Calculated properties

We ran r²SCAN on Ta4CuAgAl6 in C2/m and found that its volume is 15.9 Å3/atom.
We ran PET-OMat-S+D3(BJ) (machine-learned potential) on Cs₂AgAuTe₂ in P6̄m2 (-1% uniaxial strain along [0001]) and found that its volume is 36.2 Å3/atom.